When Sn4Cu3NiLa2 in P-4m2 is calculated with r²SCAN, the volume per atom is 21.2 Å3/atom.
When CoFeZrHf in F-43m is calculated with r²SCAN, the volume per atom is 16.0 Å3/atom.
When Ga3Ti7 in C2/m is calculated with r²SCAN, the volume per atom is 16.3 Å3/atom.
When Bi-2234 (Cu4Bi2Ca3Sr2O12) is calculated with r²SCAN, the volume per atom is 13.5 Å3/atom.
When Tl5LaPo4 in C2/m is calculated with r²SCAN+rVV10, the volume per atom is 38.7 Å3/atom.
When Al2BiSbO8 in Cmmm is calculated with r²SCAN, the volume per atom is 10.7 Å3/atom.
When Cs2CuAuF8 in Immm is calculated with r²SCAN, the volume per atom is 17.9 Å3/atom.
When Co5Si2B in I4/mcm is calculated with r²SCAN, the volume per atom is 9.9 Å3/atom.